Calculations on the O–vacancy complex in W [Pm-3n] (lowest-energy W site, O coordinated by 4 W) with r2SCAN yield a shortest O-W distance of 2.08 Å and a distance of O from the nearest ideal W site (a vacated one) of 1.42 Å. Calculations on O_i in WC [P-6m2] (most favorable position, O surrounded by 3 W and 6 C atoms) with r2SCAN yield a shortest O-W distance of 1.86 Å, a shortest O-C distance of 2.31 Å and a distance of O from the nearest ideal W site of 1.68 Å.